DFT results

We ran rev-vdW-DF2//r²SCAN+rVV10 on the etch step (*Si)2SiCl2 → the surface without it + SiCl2(g) (SiCl2 leaving; once the site has reacted with 1 HCl) on Si(100) 2×1 with both atoms of every dimer bearing one H (1.18 nm² cell) (remark: r2SCAN+rVV10 missed its lab check on barriers; a spin crossing wasn't calculated; its electronic state is in doubt; the saddle may be that of another motion) and found that its activation barrier is 2.61 eV and its reverse barrier (from the adsorbed products) is 0.03 eV.
We ran ωB97M-V//ωB97X-D3(BJ) on dissociative electron capture by gaseous OsOF to give OsO⁻ and atomic fluorine (remark: not checked against measurements) and found that its thermochemical threshold energy at 0 K is 3.44 eV.
When H scission step SiH₃OC(CF₃)(CHC(CF₃)(O))* → SiH₂OC(CF₃)(CHC(CF₃)(O))* + H* on the (211) facet of Ir is calculated with rev-vdW-DF2 (remark: this method missed its lab check; it probably has a faster way to split; the saddle is mainly another motion than the bond's breaking), the activation barrier from the adsorbed reactant is 0.03 eV and the energy of the transition state relative to the gas-phase reactant is -2.63 eV.
When nitrogen incorporated in place of oxygen in an amorphous In-Ga-O network (In-to-Ga ratio of 1 to 5) (at an O site originally bonded to Ga at 1.89 Å, Ga at 1.93 Å, Ga at 2.06 Å, Ga at 2.28 Å, Fermi level at the conduction band minimum, against ½N2 and ½O2) is calculated with HSE06 (remark: a learned potential made the glass; not checked against measurements, and a related check on crystals missed; one site in one model), the formation energy (charge -1) is 3.66 eV.
When HCN* dissociation to CN* and H* on Mo/Si-terminated t-MoSi₂(110) is calculated with optB88-vdW//rev-vdW-DF2 (remark: the same calculation in rev-vdW-DF2 missed its lab check; a much lower path may exist), the activation barrier from the adsorbed reactant is 1.58 eV and the energy of the transition state relative to the gas-phase reactant is -0.57 eV.
When the reaction RuCp2* → Ru(cyclo[CCHCHCHCH])(Cp)* + H* on Ru(0001) precovered with 1.3 (Cp) per nm² (1.59 nm² cell) is calculated with harmonic transition-state theory on rev-vdW-DF2 (remark: this method missed its lab check on clean surfaces' barriers; any barrier to entering the layer is left out; may be too fast, as any rise to the separated fragments isn't counted), the log10 of the reaction probability per collision from the gas (300 °C, if the layer doesn't block it) is 0.0.
When an isolated pair of neutral N and Xe atoms (lowest electronic state found, relative to the separate atoms) is calculated with scalar-relativistic ωB97M-V (remark: not checked against measurements), the interaction energy (1.8 Å apart) is 2.766 eV, the interaction energy (2 Å apart) is 2.099 eV, the interaction energy (2.2 Å apart) is 1.509 eV, the interaction energy (2.4 Å apart) is 0.826 eV, the interaction energy (2.6 Å apart) is 0.426 eV and the interaction energy (2.8 Å apart) is 0.203 eV.
We ran HISS on a silicon dangling bond back-bonded to three silicon atoms near the interface of HfSiO₄ with Si(001) (0.6 Å into the Si from interface 1, the upper (001) face of Si against HfSiO4, total charge 0, reaction: Si• + H2 → Si-H + H) (remark: one path at one site in one model; the released atom ends up bonded, not free; the same calculation in HSE06 missed its lab check) and found that its forward barrier is 1.08 eV.
We ran r²SCAN on an In atom (bonded to 5 O; to 6 O without the defect; 3.84 Å from the defect) at an O vacancy holding one H (charge -1; as H on metal; the missing O was bonded to 2 In and 2 Ga; nearest metals Ga at 1.8 Å, Ga at 2.2 Å, In at 2.3 Å, In at 2.3 Å and Ga at 3.4 Å) in amorphous mixed oxide of indium, gallium and zinc in the atomic proportions 4:1:1 (remark: such values missed their lab check, which had only other elements; a learned potential made the glass; the structure isn't a minimum in HSE06; it may ionize in a larger cell; metals trap two of the electrons, and in HSE06 such forms are almost never as stable as charge +1) and found that its quadrupole coupling C_Q of ¹¹⁵In is -232 MHz and its field-gradient asymmetry η is 0.33.
We ran r²SCAN+rVV10 on the reaction Zr* + 4 F* + SiI4(g) → Zr vacancy + ZrF3I(g) + SiFI3(g) at a top Zr atom (originally bonded to 6 F) on β-ZrF₄ (1̄11) surface (1.80 nm² cell) (remark: this method missed its lab check on which materials etch) and found that its overall reaction energy per atom removed is 2.48 eV.
When planar-constrained hexagonal h-AlN with 16.7% of the cations replaced by Zn and 16.7% by Zr (stress-free, one quasi-random Al32Zn8Zr8N48 cell) is calculated with PBEsol (remark: not checked against measurements), the energy relative to the wurtzite phase is 133.6 meV per formula unit.
We ran rev-vdW-DF2 on F atom transfer from adsorbed NbF₅ to the Si-terminated NbSi₂(101̄2) surface, leaving NbF₄* and found that its Nb-F distance in the transition state (breaking bond) is 2.71 Å, its magnitude of the transition state's imaginary frequency (rigid slab) is 59 cm-1, its net Bader charge on the adsorbate in the transition state is -2.00 e and its zero-point correction to the forward barrier is -0.01 eV.
When the reaction MoF6 → MoF5* + F* at a full inhibitor layer of pyridine (bound by pyridine → C5H4N* + ½ H2; 4.7 per nm²) on bare W(110) slab (1.48 nm² cell, gas at 10 Pa) is calculated with transition-state theory on optB88-vdW//r²SCAN+rVV10 (remark: not checked against measurements; each molecule is taken to wait as the bound ion; from a constrained structure, not a true saddle; other bonds change too; the adsorbed precursor is ionized, so this holds only at about one per cell; the inhibitors move aside, over an unknown barrier; the product can fall back, so it assumes a further step that takes 1 s; the top may be a constrained point on the way into the layer; with estimated vibrations), the log10 of the net rate per site in s⁻¹, ignoring competing reactions (250 °C) is -12.0, the log10 of the net rate per site in s⁻¹, ignoring competing reactions (400 °C) is -9.6 and the log10 of the net rate per site in s⁻¹, ignoring competing reactions (550 °C) is -8.2.
We ran r²SCAN+rVV10 on a surface Cl atom (bonded to Ga; 0.2 Å below the surface's top heavy atom; one of 3 alike) of GaN(0001) slab with three Cl adatoms per four first-layer Ga atoms (remark: the slab has an unscreened polarization field) and found that its bond length Cl-Ga is 2.29 Å.
We ran a collision-limit estimate on ωB97M-V//PBE0-D3(BJ) on the gas-phase reaction SeH(CF3) → SeH + CF3 (remark: not checked against measurements) and found that its log10 of an upper bound on the high-pressure rate constant in s⁻¹ (200 °C) is -12.1, its log10 of an upper bound on the high-pressure rate constant in s⁻¹ (300 °C) is -7.0 and its log10 of an upper bound on the high-pressure rate constant in s⁻¹ (400 °C) is -3.4.
We ran PBE0-D3(BJ)//ωB97X-D3(BJ) on gaseous FeOBr (name: bromooxoiron) (remark: not checked against measurements) and found that its vertical ionization energy is 10.53 eV, its vertical electron affinity is 2.52 eV, its adiabatic electron affinity is 2.58 eV and its anion vertical detachment energy is 2.69 eV.